Relaxed structures from a DFT study of Sr on Mg's site in MgZnSe2 (P-4m2)

They can include metastable forms and reference structures, such as a clean host or a free molecule. Learned potentials proposed many of the starting structures, and made any amorphous part.

A periodic cell (Mg11Se24SrZn12), relaxed in r2SCAN+rVV10 with forces of up to 0.10 eV/Å left:
48
Lattice="-4.0806 -8.1612 -5.8158 4.0806 -8.1612 5.8158 -8.1612 4.0806 5.8158" pbc="T T T"
Sr -4.07 -8.163 -5.801
Zn -1.997 -10.255 -2.834
Zn -6.144 -6.072 -2.849
Zn -1.99 -6.061 -2.829
Se -2.019 -12.311 -1.499
Se -6.125 -8.152 -1.523
Se -2.029 -8.155 -1.544
Se -6.085 -4.028 -1.487
Se -1.996 -4.013 -1.481
Mg -8.158 -8.154 -0.002
Mg -4.065 -8.127 -0.036
Mg -8.104 -4.063 0.018
Mg -4.044 -4.064 0.017
Se -4.046 -10.178 1.444
Se -0.038 -10.182 1.475
Se -8.172 -6.116 1.525
Se -4.093 -6.113 1.515
Se -0.055 -6.139 1.486
Se -8.163 -2.028 1.541
Se -4.071 -2.032 1.541
Se 0.023 -14.031 1.718
Se 0.004 -2.288 1.731
Zn -6.076 -10.177 2.82
Zn -2.052 -10.198 2.885
Zn -6.126 -6.121 2.898
Zn -2.062 -6.126 2.905
Zn -6.114 -2.037 2.908
Zn -2.077 -2.087 2.988
Se -5.864 -12.242 4.102
Se 1.807 -8.17 4.113
Se -6.138 -8.175 4.259
Se -2.118 -8.169 4.273
Se -6.126 -4.083 4.28
Se -2.082 -4.132 4.348
Se -6.107 0.011 4.279
Mg -4.127 -8.17 5.812
Mg -0.08 -8.198 5.774
Mg -8.151 -8.126 5.807
Mg -8.167 -4.077 5.789
Mg -4.121 -4.099 5.843
Mg 0.003 -4.1 5.806
Mg -8.124 -0.031 5.822
Se 0.062 -6.166 7.288
Se -4.082 -6.144 7.344
Se -4.091 -2.036 7.325
Zn -1.983 -6.155 8.645
Zn -6.165 -6.149 8.653
Zn -6.17 -2.027 8.651

A periodic cell (Mg11Se24SrZn12, charge +2), relaxed in r2SCAN+rVV10 with forces of up to 0.18 eV/Å left:
48
Lattice="-4.0806 -8.1612 -5.8158 4.0806 -8.1612 5.8158 -8.1612 4.0806 5.8158" pbc="T T T"
Zn -6.6 -6.245 -2.897
Se -5.92 -4.196 -1.727
Se -2.214 -12.074 -1.604
Se -6.176 -8.206 -1.555
Se -2.037 -8.141 -1.596
Se -1.956 -4.049 -1.393
Mg -7.929 -4.189 -0.267
Mg -4.123 -8.123 -0.052
Mg -4.091 -4.165 0.04
Mg 0.115 -4.126 0.19
Se -1.031 -14.101 0.928
Sr -10.99 -3.602 1.068
Se -4.079 -10.174 1.449
Se -8.202 -6.085 1.437
Se -8.12 -2.086 1.388
Se -0.059 -10.273 1.482
Se -4.077 -6.17 1.548
Se -4.06 -2.079 1.469
Se -0.112 -2.042 1.515
Se 0.046 -6.223 1.63
Zn -6.106 -10.238 2.821
Zn -10.278 -6.191 2.756
Zn -2.12 -10.24 2.866
Zn -6.156 -6.151 2.861
Zn -2.039 -6.17 2.942
Zn -6.046 -2.087 2.856
Zn -2.08 -2.136 2.944
Zn 2.083 -6.011 3.024
Zn -9.383 -1.963 3.421
Se -5.97 -12.255 4.166
Se -6.086 -8.2 4.241
Se -6.182 -4.11 4.232
Se -1.926 -8.25 4.26
Se -2.121 -4.142 4.312
Se -6.178 -0.104 4.301
Se 2.472 -7.517 4.992
Mg -8.247 -7.969 5.486
Mg -3.998 -8.121 5.719
Mg -8.136 -4.106 5.841
Mg -4.173 -4.056 5.796
Mg -0.094 -4.103 5.848
Mg -4.115 -0.054 5.817
Mg 0.069 -8.137 5.861
Se -0.381 -6.154 7.337
Se -4.166 -6.128 7.315
Se -4.122 -2.062 7.37
Zn -6.177 -6.685 8.352
Zn -2.258 -6.194 8.851

A periodic cell (Mg11Se24SrZn12, charge +3, atomic moments summing to 0.7 μB), relaxed in r2SCAN+rVV10:
48
Lattice="-4.0806 -8.1612 -5.8158 4.0806 -8.1612 5.8158 -8.1612 4.0806 5.8158" pbc="T T T"
Se -4.091 -6.962 -4.2
Zn -2.063 -10.005 -2.827
Zn -6.137 -6.267 -2.791
Se -2.24 -12.195 -1.703
Se -2.209 -4.144 -1.722
Se -5.983 -4.131 -1.591
Se -6.242 -8.14 -1.283
Se -1.992 -8.123 -1.332
Mg -4.102 -8.067 0.064
Mg -4.033 -4.083 0.07
Mg 0.036 -8.158 0.174
Mg -7.833 -4.103 0.209
Mg -8.223 -8.182 0.294
Se -0.139 -10.367 1.425
Se -3.994 -10.163 1.461
Se -0.175 -5.967 1.465
Se -4.153 -6.07 1.605
Se -4.063 -2.056 1.588
Se -8.085 -2.031 1.639
Se -8.162 -6.095 1.71
Se -0.066 -1.239 1.678
Zn 1.863 -6.056 2.768
Zn -5.907 -10.102 2.911
Zn -10.164 -2.235 2.903
Zn -2.077 -10.199 2.95
Zn -2.148 -6.06 2.964
Zn -6.043 -2.051 3.025
Zn -6.103 -6.057 3.058
Zn -2.133 -1.896 3.076
Se 1.369 -8.208 3.868
Se -5.366 -12.228 4.07
Se -2.171 -8.142 4.286
Se -2.036 -4.011 4.298
Se -6.042 -8.17 4.382
Se -6.015 0.069 4.36
Se -6.099 -4.042 4.46
Mg -8.243 -0.405 5.305
Mg -8.286 -7.905 5.367
Mg -0.028 -4.066 5.828
Mg -0.175 -8.249 5.859
Mg -4.009 -4.049 5.888
Mg -4.064 -8.126 5.989
Se 0.193 -6.176 7.223
Se -3.977 -6.049 7.526
Se -4.038 -2.124 7.598
Zn -6.251 -6.234 8.512
Zn -1.729 -6.179 8.66
Sr -4.067 -4.248 10.391

A periodic cell (Mg23Se48SrZn24), relaxed in r2SCAN+rVV10:
96
Lattice="0 8.1612 11.6317 8.1612 -12.2419 0 8.1612 12.2419 0" pbc="T T T"
Mg 4.073 -4.081 0.006
Mg 12.248 -4.082 0.005
Mg 8.166 -4.04 0.001
Mg 8.16 8.049 0.006
Sr 8.157 12.24 0.024
Se 8.168 -6.049 1.546
Se 4.073 -2.042 1.533
Se 8.16 -2.023 1.54
Se 12.252 -2.041 1.533
Se 4.077 2.034 1.523
Se 8.163 2.012 1.513
Se 12.252 2.039 1.519
Se 8.164 6.031 1.529
Se 4.085 6.112 1.523
Se 12.248 6.117 1.522
Se 8.17 -9.918 1.691
Se 8.158 9.912 1.707
Zn 6.12 -6.106 2.909
Zn 10.213 -6.107 2.916
Zn 6.116 -2.04 2.913
Zn 10.206 -2.039 2.912
Zn 6.126 2.023 2.889
Zn 10.2 2.028 2.887
Zn 6.123 6.093 2.905
Zn 10.207 6.095 2.905
Zn 2.075 2.105 2.966
Zn 14.261 2.109 2.951
Zn 6.089 10.137 2.981
Zn 10.232 10.136 2.977
Se 6.12 -4.07 4.299
Se 10.202 -4.068 4.302
Se 2.029 0.007 4.257
Se 6.123 0.001 4.289
Se 10.202 0.003 4.284
Se 14.304 0.014 4.255
Se 6.135 4.046 4.277
Se 10.185 4.049 4.277
Se 2.072 4.131 4.344
Se 14.262 4.13 4.339
Se 6.09 8.094 4.338
Se 10.227 8.095 4.334
Mg 8.158 -4.081 5.818
Mg 4.062 0.033 5.778
Mg 8.163 0.002 5.81
Mg 12.265 0.03 5.768
Mg 0.003 4.091 5.826
Mg 4.125 4.053 5.819
Mg 8.16 4.061 5.814
Mg 12.201 4.055 5.814
Mg 4.057 8.141 5.846
Mg 8.157 8.139 5.82
Mg 12.262 8.146 5.841
Mg 8.166 12.25 5.803
Se 8.162 -2.033 7.334
Se 12.241 2.027 7.345
Se 4.129 6.075 7.322
Se 8.164 6.095 7.341
Se 12.204 6.085 7.319
Se 4.125 10.241 7.277
Se 8.163 10.204 7.313
Se 12.206 10.238 7.282
Se 8.162 14.282 7.336
Se 8.167 -6.116 7.354
Se 4.087 2.031 7.352
Se 8.159 2.031 7.35
Zn 6.076 -2 8.65
Zn 10.25 -1.998 8.645
Zn 6.122 2.036 8.735
Zn 10.202 2.036 8.725
Zn 2.091 6.081 8.677
Zn 6.136 6.11 8.735
Zn 10.197 6.113 8.728
Zn 14.243 6.082 8.671
Zn 6.128 10.206 8.7
Zn 10.198 10.207 8.698
Zn 6.122 14.276 8.717
Zn 10.202 14.28 8.721
Se 2.295 8.172 9.922
Se 14.032 8.168 9.922
Se 6.127 -0.007 10.105
Se 10.198 -0.006 10.1
Se 2.036 4.075 10.109
Se 6.12 4.074 10.12
Se 10.207 4.074 10.113
Se 14.289 4.071 10.107
Se 6.166 8.166 10.085
Se 10.168 8.168 10.077
Se 6.115 12.233 10.099
Se 10.209 12.236 10.094
Mg 8.164 0.108 11.63
Mg 8.167 8.15 11.623
Mg 4.157 8.156 11.626
Mg 12.171 8.159 11.627
Mg 4.076 12.234 11.627
Mg 8.163 12.191 11.606
Mg 12.243 12.24 11.625

A periodic cell (Mg11Se24SrZn12, charge +2), relaxed in HSE06:
48
Lattice="-4.0806 -8.1612 -5.8158 4.0806 -8.1612 5.8158 -8.1612 4.0806 5.8158" pbc="T T T"
Zn -6.597 -6.244 -2.904
Se -5.914 -4.198 -1.723
Se -2.217 -12.089 -1.591
Se -6.179 -8.206 -1.552
Se -2.04 -8.14 -1.602
Se -1.958 -4.036 -1.377
Mg -7.923 -4.183 -0.263
Mg -4.121 -8.12 -0.06
Mg -4.093 -4.169 0.044
Mg 0.116 -4.122 0.191
Se -1.028 -14.133 0.899
Sr -10.98 -3.624 1.059
Se -4.078 -10.167 1.437
Se -8.202 -6.081 1.432
Se -8.13 -2.089 1.382
Se -0.063 -10.274 1.477
Se -4.077 -6.175 1.542
Se -4.057 -2.075 1.457
Se -0.111 -2.033 1.505
Se 0.046 -6.225 1.618
Zn -6.101 -10.23 2.823
Zn -10.276 -6.199 2.76
Zn -2.123 -10.241 2.871
Zn -6.154 -6.152 2.861
Zn -2.04 -6.173 2.94
Zn -6.041 -2.089 2.852
Zn -2.08 -2.136 2.941
Zn 2.082 -6.025 3.026
Zn -9.381 -1.951 3.429
Se -5.968 -12.243 4.182
Se -6.185 -4.109 4.236
Se -6.092 -8.196 4.251
Se -1.934 -8.248 4.273
Se -2.121 -4.145 4.318
Se -6.179 -0.105 4.305
Se 2.473 -7.529 5.011
Mg -8.253 -7.978 5.494
Mg -4.007 -8.12 5.722
Mg -8.14 -4.11 5.835
Mg -4.175 -4.05 5.793
Mg -4.117 -0.049 5.818
Mg 0.066 -8.133 5.859
Mg -0.098 -4.104 5.852
Se -0.379 -6.153 7.327
Se -4.153 -6.12 7.305
Se -4.122 -2.059 7.368
Zn -6.171 -6.668 8.359
Zn -2.252 -6.185 8.857

A periodic cell (Mg11Se24SrZn12), relaxed in HSE06:
48
Lattice="-4.0806 -8.1612 -5.8158 4.0806 -8.1612 5.8158 -8.1612 4.0806 5.8158" pbc="T T T"
Sr -4.07 -8.163 -5.801
Zn -1.998 -10.255 -2.835
Zn -6.144 -6.072 -2.847
Zn -1.991 -6.061 -2.83
Se -2.019 -12.311 -1.494
Se -6.125 -8.152 -1.517
Se -2.029 -8.155 -1.539
Se -6.084 -4.028 -1.482
Se -1.996 -4.013 -1.476
Mg -8.157 -8.154 -0.002
Mg -4.065 -8.127 -0.036
Mg -8.102 -4.063 0.018
Mg -4.044 -4.065 0.017
Se -4.045 -10.178 1.439
Se -0.04 -10.182 1.47
Se -8.173 -6.117 1.519
Se -4.092 -6.114 1.51
Se -0.056 -6.139 1.481
Se -8.163 -2.028 1.536
Se -4.07 -2.032 1.536
Se 0.022 -14.031 1.713
Se 0.003 -2.288 1.726
Zn -6.076 -10.176 2.818
Zn -2.053 -10.197 2.887
Zn -6.126 -6.12 2.897
Zn -2.062 -6.126 2.908
Zn -6.113 -2.037 2.906
Zn -2.078 -2.087 2.99
Se -5.863 -12.241 4.106
Se 1.806 -8.17 4.118
Se -6.137 -8.174 4.264
Se -2.118 -8.169 4.278
Se -6.125 -4.082 4.284
Se -6.106 0.012 4.284
Se -2.081 -4.132 4.353
Mg -4.126 -8.17 5.811
Mg -0.081 -8.198 5.774
Mg -8.151 -8.126 5.807
Mg -8.166 -4.077 5.789
Mg -4.12 -4.099 5.842
Mg 0.002 -4.1 5.806
Mg -8.124 -0.031 5.822
Se 0.063 -6.167 7.282
Se -4.083 -6.144 7.338
Se -4.091 -2.036 7.32
Zn -1.983 -6.154 8.644
Zn -6.166 -6.149 8.653
Zn -6.17 -2.028 8.651

A periodic cell (Mg11Se24SrZn12, charge +1, net moment 1 μB), relaxed in HSE06 with forces of up to 0.24 eV/Å left:
48
Lattice="-4.0806 -8.1612 -5.8158 4.0806 -8.1612 5.8158 -8.1612 4.0806 5.8158" pbc="T T T"
Zn -6.126 -6.058 -2.891
Se -6.079 -8.173 -1.587
Se -2.064 -8.156 -1.596
Se -6.096 -4.034 -1.511
Se -2.041 -4.014 -1.547
Se -1.996 -12.301 -1.425
Mg -4.087 -12.245 0.025
Mg -8.111 -8.14 -0.035
Mg -4.07 -8.143 -0.029
Mg -4.059 -4.07 -0.012
Mg -8.136 -4.037 -0.028
Sr -0.025 -0.245 0.203
Se -4.08 -10.17 1.468
Se -0.039 -10.088 1.472
Se -8.167 -6.097 1.482
Se -4.105 -6.105 1.489
Se -8.147 -2.017 1.506
Se -4.038 -2.025 1.484
Se 0.021 -14.072 1.624
Se -0.038 -6.009 1.599
Se 0.014 -2.689 1.836
Zn -6.102 -10.162 2.868
Zn -2.067 -10.194 2.875
Zn -6.136 -6.083 2.892
Zn -10.163 -1.98 2.899
Zn -6.089 -2.022 2.85
Zn -10.066 -6.223 3.01
Zn -2.147 -6.121 2.951
Zn -2.148 -2.15 3.026
Se -6.014 -12.212 4.194
Se 1.891 -8.142 4.168
Se -6.032 0.031 4.216
Se -2.105 -8.173 4.275
Se -6.122 -8.124 4.254
Se -6.141 -4.032 4.272
Se -2.113 -4.15 4.407
Mg -8.102 -0.127 5.581
Mg -8.193 -3.996 5.748
Mg -0.065 -8.152 5.761
Mg -8.094 -8.077 5.825
Mg -4.12 -8.142 5.805
Mg -4.172 -4.075 5.877
Se -4.083 -6.125 7.342
Se 0.048 -6.147 7.299
Se -4.077 -1.995 7.315
Zn -6.157 -6.088 8.64
Zn -1.991 -6.075 8.65
Zn -6.067 -1.997 8.722

A periodic cell (Mg11Se24SrZn12, charge +2), relaxed in DD-RSH-CAM with forces of up to 0.10 eV/Å left:
48
Lattice="-4.0806 -8.1612 -5.8158 4.0806 -8.1612 5.8158 -8.1612 4.0806 5.8158" pbc="T T T"
Zn -6.593 -6.242 -2.902
Se -5.913 -4.196 -1.705
Se -2.226 -12.103 -1.577
Se -2.045 -8.139 -1.6
Se -6.179 -8.208 -1.535
Se -1.958 -4.018 -1.355
Mg -7.919 -4.176 -0.255
Mg -4.12 -8.121 -0.065
Mg -4.091 -4.169 0.043
Mg 0.115 -4.118 0.195
Se -1.014 -14.143 0.895
Sr -10.969 -3.628 1.056
Se -4.077 -10.164 1.419
Se -8.204 -6.081 1.416
Se -8.143 -2.087 1.371
Se -4.053 -2.075 1.437
Se -0.068 -10.274 1.46
Se -4.078 -6.176 1.525
Se -0.103 -2.034 1.496
Se 0.04 -6.23 1.594
Zn -6.1 -10.223 2.82
Zn -10.272 -6.208 2.772
Zn -6.038 -2.09 2.841
Zn -2.123 -10.24 2.87
Zn -6.155 -6.153 2.86
Zn -2.042 -6.173 2.939
Zn -2.078 -2.134 2.939
Zn 2.078 -6.039 3.019
Zn -9.364 -1.94 3.45
Se -5.95 -12.24 4.187
Se -6.191 -4.107 4.247
Se -6.097 -8.194 4.272
Se -1.932 -8.247 4.288
Se -2.124 -4.144 4.33
Se -6.183 -0.111 4.317
Se 2.476 -7.538 5.031
Mg -8.261 -7.984 5.496
Mg -4.006 -8.123 5.721
Mg -8.149 -4.119 5.83
Mg -4.177 -4.049 5.79
Mg -4.119 -0.049 5.816
Mg 0.065 -8.13 5.862
Mg -0.106 -4.103 5.854
Se -0.377 -6.151 7.315
Se -4.152 -6.119 7.283
Se -4.124 -2.059 7.351
Zn -6.171 -6.649 8.37
Zn -2.256 -6.185 8.856

A periodic cell (Mg11Se24SrZn12), relaxed in DD-RSH-CAM with forces of up to 0.12 eV/Å left:
48
Lattice="-4.0806 -8.1612 -5.8158 4.0806 -8.1612 5.8158 -8.1612 4.0806 5.8158" pbc="T T T"
Zn -1.992 -10.259 -2.83
Zn -6.149 -6.065 -2.842
Zn -1.983 -6.054 -2.825
Se -2.018 -12.314 -1.48
Se -6.124 -8.15 -1.507
Se -2.034 -8.155 -1.534
Se -6.076 -4.025 -1.467
Se -1.995 -4.011 -1.459
Mg -8.156 -8.154 -0.001
Mg -4.066 -8.129 -0.035
Sr -12.234 -4.084 0.009
Mg -8.095 -4.062 0.016
Mg -4.04 -4.062 0.02
Se -4.044 -10.182 1.423
Se -0.041 -10.177 1.455
Se -8.173 -6.115 1.505
Se -4.093 -6.113 1.494
Se -0.06 -6.147 1.468
Se -8.164 -2.028 1.521
Se -4.069 -2.028 1.525
Se 0.025 -14.016 1.719
Se 0.003 -2.304 1.734
Zn -6.071 -10.17 2.813
Zn 1.984 -6.102 2.829
Zn -2.053 -10.198 2.886
Zn -6.125 -6.119 2.895
Zn -2.066 -6.126 2.908
Zn -6.114 -2.035 2.908
Zn -2.083 -2.091 2.999
Se -5.842 -12.241 4.101
Se 1.781 -8.172 4.109
Se -6.14 -8.173 4.277
Se -2.121 -8.17 4.29
Se -6.124 -4.082 4.297
Se -6.106 0.012 4.3
Se -2.078 -4.135 4.369
Mg -4.127 -8.168 5.81
Mg -0.088 -8.196 5.775
Mg -8.151 -8.123 5.811
Mg -8.169 -4.077 5.784
Mg -4.118 -4.1 5.842
Mg 0.004 -4.103 5.805
Mg -8.124 -0.038 5.826
Se 0.063 -6.166 7.27
Se -4.083 -6.142 7.328
Se -4.091 -2.038 7.311
Zn -6.171 -6.157 8.647
Zn -1.978 -6.161 8.641

A periodic cell (Mg11Se24SrZn12, charge +1, net moment 1 μB), relaxed in DD-RSH-CAM:
48
Lattice="-4.0806 -8.1612 -5.8158 4.0806 -8.1612 5.8158 -8.1612 4.0806 5.8158" pbc="T T T"
Zn -6.129 -6.054 -2.888
Se -6.075 -8.173 -1.577
Se -2.064 -8.153 -1.581
Se -6.095 -4.032 -1.498
Se -2.047 -4.014 -1.536
Se -1.995 -12.3 -1.403
Mg -4.086 -12.244 0.026
Mg -8.105 -8.139 -0.037
Mg -4.071 -8.146 -0.029
Mg -4.061 -4.07 -0.012
Mg -8.129 -4.033 -0.028
Sr -0.036 -0.27 0.231
Se -4.08 -10.173 1.454
Se -0.044 -10.078 1.452
Se -8.169 -6.095 1.464
Se -4.103 -6.106 1.472
Se -8.148 -2.014 1.493
Se -4.033 -2.023 1.466
Se 0.018 -14.075 1.612
Se -0.038 -5.982 1.587
Se 0.015 -2.738 1.84
Zn -6.084 -2.023 2.843
Zn -6.102 -10.152 2.864
Zn -2.067 -10.193 2.874
Zn -6.134 -6.079 2.888
Zn -10.164 -1.978 2.899
Zn -10.052 -6.227 3.023
Zn -2.152 -6.12 2.956
Zn -2.162 -2.156 3.039
Se -5.997 -12.211 4.195
Se 1.878 -8.143 4.174
Se -6.024 0.03 4.225
Se -2.105 -8.173 4.288
Se -6.125 -8.118 4.27
Se -6.142 -4.027 4.287
Se -2.112 -4.153 4.428
Mg -8.102 -0.128 5.557
Mg -8.194 -3.987 5.749
Mg -8.095 -8.074 5.832
Mg -4.119 -8.142 5.803
Mg -0.069 -8.149 5.761
Mg -4.171 -4.078 5.876
Se -4.088 -6.127 7.328
Se 0.05 -6.144 7.283
Se -4.078 -1.995 7.297
Zn -6.166 -6.091 8.635
Zn -1.99 -6.078 8.641
Zn -6.062 -1.991 8.727

A periodic cell (Mg11Se24SrZn12, charge +1, net moment 1 μB), relaxed in DD-RSH-CAM:
48
Lattice="-4.0806 -8.1612 -5.8158 4.0806 -8.1612 5.8158 -8.1612 4.0806 5.8158" pbc="T T T"
Zn -6.264 -5.995 -2.791
Se -2.078 -12.323 -1.56
Se -2.073 -8.166 -1.587
Se -6.098 -8.127 -1.572
Se -6.133 -3.994 -1.403
Se -1.979 -4 -1.389
Mg -4.082 -8.137 -0.044
Mg -8.177 -4.089 0.036
Mg -4.059 -4.058 0.045
Sr 0.002 -16.036 0.218
Se -4.046 -10.201 1.406
Se -8.172 -6.155 1.491
Se -0.051 -6.235 1.458
Se -4.08 -6.131 1.475
Se -8.196 -2.035 1.519
Se -4.098 -2.029 1.537
Se -0.012 -10.336 1.578
Se -0.025 -2.227 1.622
Se 0.001 -13.582 1.834
Zn -6.08 -10.247 2.79
Zn -2.127 -10.198 2.935
Zn -10.199 -6.19 2.892
Zn -6.113 -6.131 2.851
Zn -2.063 -6.127 2.895
Zn -6.137 -2.073 2.919
Zn -2.083 -2.097 2.951
Zn -10.085 -1.917 3.052
Se -5.975 -12.268 4.172
Se -6.073 -8.208 4.207
Se 1.896 -8.173 4.188
Se -2.095 -8.161 4.291
Se -6.153 -4.133 4.299
Se -2.077 -4.125 4.332
Se -6.101 -0.029 4.287
Mg -8.144 -8.033 5.549
Mg -4.109 -8.178 5.807
Mg -0.058 -8.213 5.775
Mg -8.205 -4.161 5.752
Mg -4.121 -4.113 5.809
Mg -0.017 -4.115 5.788
Mg -8.08 -0.073 5.849
Mg -4.055 -0.014 5.775
Se -4.073 -6.151 7.304
Se 0.034 -6.164 7.272
Se -4.08 -2.055 7.272
Zn -6.152 -2.086 8.61
Zn -6.052 -6.153 8.732
Zn -2.015 -6.178 8.674
